DFT results

With r2SCAN with HSE06 band edges, we obtain for a Co atom occupying a Te lattice site in Bi3(TeO6)(BO3) (No. 173) (defect formation energy minimized over growth conditions) (remark: further charges may be stable) a defect formation energy at the valence band maximum (q = -3) of 7.37 eV and a defect formation energy at the valence band maximum (q = -4) of 10.64 eV. With r2SCAN with HSE06 band edges, we obtain for Hg on Mg's site in Mg3HgO4 (Cmmm) (site 4f at 0.25 0.25 0.5, in equilibrium with the phases into which the crystal would decompose) a defect formation energy at the valence band maximum (q = 0) of 0.21 eV. With r2SCAN with HSE06 band edges, we obtain for V on Sr's site in Ba2SrSeO6 (Fm-3m) (in the growth that favours it most) (remark: further charges may be stable) a defect formation energy at the valence band maximum (q = +2) of -0.54 eV, a defect formation energy at the valence band maximum (q = +1) of 2.17 eV, a defect formation energy at the valence band maximum (q = 0) of 5.25 eV, a defect formation energy at the valence band maximum (q = -1) of 8.28 eV and a defect formation energy at the valence band maximum (q = -2) of 11.36 eV. Calculations on Gd on Mg's site in MgGeN2 (I-42d) (in equilibrium with the phases into which the crystal would decompose) with r2SCAN with HSE06 band edges yield a defect formation energy at the valence band maximum (q = +1) of -0.65 eV and a defect formation energy at the valence band maximum (q = 0) of 3.26 eV.